DFT results

We ran PET-MAD-S 1.6 (machine-learned potential) on Hf2CSe (P63/mmc) (under biaxial strain of +0.8% in the (0001) plane) and found that its strain-induced change in total energy is 1.996 meV/atom and its mean in-plane stress σ_∥ (positive = tensile) is 2.514 GPa. When CsLaSTe (R3m) (-2.4% biaxial strain in the (0001) plane) is calculated with CHGNet 0.3.0 (machine-learned potential), the strain-induced change in total energy is 3.806 meV/atom and the mean in-plane stress σ_∥ (positive = tensile) is -0.710 GPa. We ran PBEsol on Ag2In2GaSn3 (C222) (under biaxial strain of +1% in the (100) plane) (remark: doubtful: the k-mesh, or the interpolation on it, may be too coarse) and found that its strain-induced change in total energy is 0.376 meV/atom and its mean in-plane stress σ_∥ (positive = tensile) is 0.326 GPa. When Ru2TaVO8 (Imm2) (+2.4% biaxial strain in the (010) plane) is calculated with PET-MAD-S 1.6 (machine-learned potential), the strain-induced change in total energy is 19.95 meV/atom and the mean in-plane stress σ_∥ (positive = tensile) is 11.69 GPa. When ordered GaP0.4As0.2Sb0.4 (I-4m2) (under biaxial strain of -1% in the (001) plane) is calculated with PET-MAD-S 1.6 (machine-learned potential), the strain-induced change in total energy is 1.577 meV/atom and the mean in-plane stress σ_∥ (positive = tensile) is -1.062 GPa. We ran PET-OMAD-S+D3(BJ) (machine-learned potential) on InBr (Cmcm) (-1.5% biaxial strain in the (010) plane) and found that its strain-induced change in total energy is 1.959 meV/atom and its mean in-plane stress σ_∥ (positive = tensile) is -0.761 GPa. We ran SevenNet-l3i5 (machine-learned potential) on CeIrAl4Ga2 (P4/mmm) (shear strain of +2.25% between the [110] and [001] directions) and found that its strain-induced change in total energy is 0.813 meV/atom and its shear stress σ_s is 0.617 GPa. We ran r2SCAN on Ta2Ru4CoNi (P4/mmm) (-3% [001] uniaxial strain) (remark: doubtful) and found that its strain-induced change in total energy is 6.214 meV/atom. When tetragonal calcium titanate perovskite (uniaxial [110] strain of +1.5%, laterally clamped) is calculated with SOGGA11, the strain-induced change in total energy is 1.638 meV/atom and the longitudinal stress in uniaxial tension (+) or compression (−) is 3.912 GPa. When AlGeTaO6 (P42nm) (+3% uniaxial strain along [001], other dimensions held) is calculated with PET-OMat-S+D3(BJ) (machine-learned potential), the strain-induced change in total energy is 12.81 meV/atom and the longitudinal stress in uniaxial tension (+) or compression (−) is 13.01 GPa. We ran r2SCAN on CeCo3B2 (P6/mmm) (under biaxial strain of +3% in the (0001) plane) and found that its strain-induced change in total energy is 17.61 meV/atom and its mean in-plane stress σ_∥ (positive = tensile) is 8.330 GPa. When NiAl2 (C2/m) (under biaxial strain of -0.75% in the (100) plane) is calculated with PET-MAD-S 1.6 (machine-learned potential), the strain-induced change in total energy is 1.101 meV/atom and the mean in-plane stress σ_∥ (positive = tensile) is -1.828 GPa. When V2IrNi2Si4 (P3m1) (-1% uniaxial strain along [0001]) is calculated with SevenNet-l3i5 (machine-learned potential), the strain-induced change in total energy is 0.365 meV/atom and the longitudinal stress in uniaxial tension (+) or compression (−) is -0.848 GPa. We ran rVV10 on C4H20Cl6Ir2O6 (P-1) (under biaxial strain of -1.6% in the (001) plane) and found that its strain-induced change in total energy is 0.584 meV/atom and its mean in-plane stress σ_∥ (positive = tensile) is -0.535 GPa. We ran rev-vdW-DF2 on Ge2MnTe4 (R-3m) (+1.5% biaxial (0001) strain at constant perpendicular cell length) (remark: doubtful) and found that its strain-induced change in total energy is 3.076 meV/atom. When SrFeN2 (Cmce) (under biaxial strain of +0.75% in the (100) plane) is calculated with PET-MAD-S 1.6 (machine-learned potential), the strain-induced change in total energy is 1.200 meV/atom and the mean in-plane stress σ_∥ (positive = tensile) is 1.784 GPa. When MgBe3Se4 (P-43m) (under biaxial strain of +3% in the (001) plane) is calculated with GFN1-xTB (tight binding), the strain-induced change in total energy is 12.62 meV/atom and the mean in-plane stress σ_∥ (positive = tensile) is 3.490 GPa. We ran PBEsol on Pd6NiBi (P4/mmm) (-1% [001] uniaxial strain) and found that its strain-induced change in total energy is 0.171 meV/atom and its longitudinal stress in uniaxial tension (+) or compression (−) is -0.487 GPa. When Re3Pt12Cu (P4/mmm) (shear strain of +1.5% between the [001] and [100] directions) is calculated with PET-OMat-S (machine-learned potential), the strain-induced change in total energy is 1.157 meV/atom and the shear stress σ_s is 1.599 GPa. We ran HSE06 on TaP (I41md) (+2% uniaxial strain along [001], other dimensions held) and found that its strain-induced change in total energy is 6.411 meV/atom and its longitudinal stress in uniaxial tension (+) or compression (−) is 6.472 GPa. We ran MACE-MPA-0 (machine-learned potential) on Cu5Zn4In (P4/mmm) (-1.6% [110] uniaxial strain) and found that its strain-induced change in total energy is 1.026 meV/atom and its longitudinal stress in uniaxial tension (+) or compression (−) is -1.454 GPa. When AlBPSb (Pm) (under biaxial strain of -1% in the (001) plane) is calculated with r2SCAN, the strain-induced change in total energy is 2.417 meV/atom and the mean in-plane stress σ_∥ (positive = tensile) is -1.831 GPa. When C4H5BrClN3 (P-1) (+4.5% biaxial strain in the (001) plane, other dimensions held) is calculated with rVV10, the strain-induced change in total energy is 4.663 meV/atom and the mean in-plane stress σ_∥ (positive = tensile) is 1.160 GPa. When Bi3SbSe2Te4 (Pm) (under biaxial strain of +1% in the (010) plane) is calculated with GFN1-xTB (tight binding), the strain-induced change in total energy is 1.485 meV/atom and the mean in-plane stress σ_∥ (positive = tensile) is 0.754 GPa. When diiron silicide (Fe2Si) (P-3m1) (-1.6% [0001] uniaxial strain) is calculated with PBEsol, the strain-induced change in total energy is 3.561 meV/atom and the longitudinal stress in uniaxial tension (+) or compression (−) is -7.025 GPa. We ran r2SCAN+D4+SOC on C12H8AuN5O3 (C2) (+1.5% biaxial (001) strain at constant perpendicular cell length) and found that its strain-induced change in total energy is 0.606 meV/atom and its mean in-plane stress σ_∥ (positive = tensile) is 0.546 GPa. When Pb3CdSe2Te2 (R-3m) (+1.5% biaxial (11-20) strain at constant perpendicular cell length) is calculated with PET-MAD-S 1.6 (machine-learned potential), the strain-induced change in total energy is 4.250 meV/atom and the mean in-plane stress σ_∥ (positive = tensile) is 1.409 GPa. When laitakarite (Bi4Se3) (+2.4% [11-20] uniaxial strain) is calculated with PET-MAD-S 1.6+D3(BJ) (machine-learned potential), the strain-induced change in total energy is 1.850 meV/atom and the longitudinal stress in uniaxial tension (+) or compression (−) is 0.786 GPa. We ran PBEsol on Rb2FeF5 (P4/mmm) (uniaxial [001] strain of +3%, laterally clamped) and found that its strain-induced change in total energy is 4.493 meV/atom and its longitudinal stress in uniaxial tension (+) or compression (−) is 2.526 GPa. We ran MACE-MPA-0 (machine-learned potential) on CoPtNi2Si4 (I4mm) (under biaxial strain of -2.4% in the (001) plane) and found that its strain-induced change in total energy is 10.55 meV/atom and its mean in-plane stress σ_∥ (positive = tensile) is -5.888 GPa. When CsIO3 (R3m) (-2.4% biaxial strain in the (0001) plane) is calculated with PBEsol, the strain-induced change in total energy is 4.953 meV/atom and the mean in-plane stress σ_∥ (positive = tensile) is -1.652 GPa. When Co6SiSb (P4/mmm) (-1.5% [001] uniaxial strain) is calculated with SevenNet-l3i5 (machine-learned potential), the strain-induced change in total energy is 0.834 meV/atom and the longitudinal stress in uniaxial tension (+) or compression (−) is -1.440 GPa.